{"formula": "In5AlN5As", "sg": "P1", "case": "In-site Cd (site 3 of 5), 1 out of 10", "xc": "SevenNet-0 (machine-learned potential)", "substitutional energy [eV]": 0.68}
{"formula": "SiGeS2Se2", "sg": "P2_1", "xc": "SevenNet-l3i5+D3(BJ) (machine-learned potential)", "compression modulus [GPa]": 16}
{"formula": "Ba2IrPtGe", "sg": "P4/nmm", "case": "Ge-site Ga, dopant: Ga, 12.5%", "xc": "PBEsol", "electronic density of states near the Fermi level (within about 0.4 eV) [states/eV per atom]": 0.372}
{"formula": "Zr2Sn3Se10", "sg": "C2/m", "case": "2D sheet, 2-layer slab", "xc": "PET-OMat-S+D3(BJ) (machine-learned potential)", "energy of cleavage [J/m2]": 0.41}
{"formula": "U2Ir2Sn", "sg": "P4/mbm", "xc": "r2SCAN", "electronic density of states near the Fermi level (within about 0.4 eV) [states/eV per atom]": 1.245, "spin polarisation of the electronic states near the Fermi level [%]": 52.12, "highest spin moment of any atom [Bohr magnetons]": 1.788}
{"formula": "HfGe4SiN8", "sg": "R3m", "case": "neutral vacant Ge site (4-fold site), simulation box of 28 atoms", "xc": "r2SCAN", "remark": "doubtful", "calculated widest DOS gap near the Fermi level EF [eV]": 0.436}
{"formula": "Co6SiGe2", "sg": "P-62m", "xc": "r²SCAN+rVV10", "electronic density of states near the Fermi level (within about 0.4 eV) [states/eV per atom]": 0.841, "spin polarisation of the electronic states near the Fermi level [%]": -70.04, "highest spin moment of any atom [Bohr magnetons]": 1.397}
{"formula": "Cd5ZnSTe5", "sg": "Pmm2", "case": "neutral Cd vacancy (site 3 of 5), 24-atom cell, from the pure elements", "xc": "PBEsol+D3(BJ)", "remark": "doubtful: it includes the strain energy of another functional's geometry", "E_form [eV]": 2.58}